{"compound": "Al2PAs", "system": "(110) film, about 8 Å thick, with Sb for the outermost As", "method": "HISS+SOC", "calculated band gap Eg [eV]": 1.9}
{"compound": "TiNbFe4", "space_group": "P-3m1", "method": "PBEsol", "remark": "doubtful", "calculated band gap Eg [eV]": 0.0}
{"compound": "KBaHgSb", "space_group": "F-43m", "method": "HSE06", "remark": "doubtful: the k-points may have missed a band edge, or a crossing of bands", "calculated band gap Eg [eV]": 1.4}
{"compound": "CaI2", "space_group": "R-3m", "system": "2D slab, 1 layer", "method": "PBEsol+D3(BJ)", "calculated band gap Eg [eV]": 3.9, "expt.": "bulk CaI2 (P-3m1): band gap = 6.0 eV"}
{"compound": "CmCl3", "space_group": "P6_3/m", "system": "(0001) face, 6.2 Å film", "method": "HSE06", "calculated band gap Eg [eV]": 4.7}
{"compound": "Cs2Se", "space_group": "Fdd2", "system": "(010) face, 19.2 Å film", "method": "PBEsol", "calculated band gap Eg [eV]": 1.7}
{"compound": "SnGe2", "space_group": "Imma", "system": "(110) face, 6.0 Å film, hydrogen-capped", "method": "PBEsol", "calculated band gap Eg [eV]": 1.9}
{"compound": "ScHfAg", "space_group": "Pnma", "system": "(110) face, 8.5 Å film", "method": "r2SCAN", "calculated band gap Eg [eV]": 0.0}
{"compound": "Cs2PdBi2", "space_group": "Cmcm", "system": "(010) surface, 7.6 Å film", "method": "HSE06", "calculated band gap Eg [eV]": 1.0}
{"compound": "CrGe2F6", "space_group": "P-1", "system": "2D slab, 1 layer", "method": "HSE06", "calculated band gap Eg [eV]": 4.0}
{"compound": "Mn2Bi3", "system": "(0001) film, about 9 Å thick, with Cr for the outermost Mn", "method": "HSE03", "calculated band gap Eg [eV]": 0.0}
{"compound": "RbCrSe2", "space_group": "P-3m1", "method": "GW (G0W0 from r²SCAN)", "calculated band gap Eg [eV]": 2.2}
{"compound": "Y3GeC", "space_group": "Cmcm", "system": "(100) face, 7.4 Å film", "method": "HSE06", "calculated band gap Eg [eV]": 0.0}
{"compound": "MgHgPb2S2Se2", "space_group": "P2/m", "method": "PBEsol", "calculated band gap Eg [eV]": 0.0}
{"compound": "VCr3Rh20", "space_group": "Fmm2", "method": "HSE06", "calculated band gap Eg [eV]": 0.0}
{"compound": "Y3Sc3RhSi2", "space_group": "P-62m", "method": "r2SCAN", "calculated band gap Eg [eV]": 0.0}
{"compound": "Ni8Ga2Sb", "system": "(001) slab, about 11 Å thick (on the ordered crystal's own axes), with Ru for the outermost Ni", "method": "HSE06", "calculated band gap Eg [eV]": 0.0}
{"compound": "Fe4CoPt3", "space_group": "I4/mmm", "system": "(100) face, 7.5 Å film", "method": "HISS", "calculated band gap Eg [eV]": 0.0}
{"compound": "Ag5PdAl9", "space_group": "R3", "method": "TM", "calculated band gap Eg [eV]": 0.0}
{"compound": "Nb6Mo5Mn", "space_group": "Immm", "method": "WC", "calculated band gap Eg [eV]": 0.0}
{"compound": "Ca3YHf2As6", "space_group": "C2/m", "system": "(010) face, 17.8 Å film", "method": "MS0", "calculated band gap Eg [eV]": 0.0}
{"compound": "FeIr3Zn2", "space_group": "Cmmm", "system": "(010) face, 12.7 Å film", "method": "PBEsol", "calculated band gap Eg [eV]": 0.0}
{"compound": "Co4NiPtAl6", "space_group": "C2/m", "method": "PBEsol+DMFT", "calculated band gap Eg [eV]": 0.0}
{"compound": "ZrGe", "space_group": "Cmcm", "system": "(010) face, 10.1 Å film", "method": "HSE06", "calculated band gap Eg [eV]": 0.0, "expt.": "bulk ZrGe (Pnma): band gap = 0 eV (metallic, no gap)"}
{"compound": "Hf4GaSnN2", "space_group": "P-6m2", "system": "(11-20) face, 4.8 Å film", "method": "HSE12s", "calculated band gap Eg [eV]": 0.0}
{"compound": "CrRu3", "space_group": "P-6m2", "system": "(11-20) surface, 5.3 Å film", "method": "r2SCAN", "calculated band gap Eg [eV]": 0.0}
{"compound": "In5Cl3I2", "space_group": "C2/m", "method": "HSE06", "calculated band gap Eg [eV]": 1.9}
{"compound": "CuClI", "space_group": "P-1", "system": "(100) surface, 8.1 Å film", "method": "HSE06", "calculated band gap Eg [eV]": 0.0}
{"compound": "Y2RhSn", "space_group": "P21/m", "system": "(010) surface, 3.9 Å film", "method": "r²SCAN+SOC", "calculated band gap Eg [eV]": 0.0}
{"compound": "Mg3Y3IrPt2", "space_group": "P-62m", "system": "(10-10) face, 6.3 Å film", "method": "r²SCAN+D3(BJ)", "calculated band gap Eg [eV]": 0.0}
{"compound": "LiRhS2", "space_group": "P-3m1", "system": "(10-10) face, 12.4 Å film", "method": "HSE06", "calculated band gap Eg [eV]": 1.1}
{"compound": "D022 VPt3", "space_group": "I4/mmm", "method": "PBEsol+DMFT", "calculated band gap Eg [eV]": 0.0}